{"formula": "Ru2CuAl3", "sg": "Cmmm", "case": "(010) surface plane, 18.7 Å thick film", "xc": "r2SCAN meta-GGA", "mean nearest-neighbor separation [Å]": 2.528, "vertical distance between the film's topmost and bottommost nuclei [Å]": 17.00, "shortest interatomic distance [Å]": 2.451}
{"formula": "Cs2CuBrCl6", "sg": "I4/mmm", "case": "Se substitutional on Br, 1 of 4 replaced", "xc": "HSE06 hybrid DFT", "calculated max. energy gap near E_F [eV]": 0.282}
{"formula": "CsAuTe2Se", "sg": "C2/c", "case": "(010) surface plane, 13.2 Å thick film", "xc": "r2SCAN meta-GGA", "surface energy γ [J/m²]": 0.12}
{"formula": "Y4CoAg", "sg": "C2/c", "case": "(100) surface plane, 12.2 Å thick film", "xc": "r2SCAN meta-GGA", "workfunction [eV]": 2.79}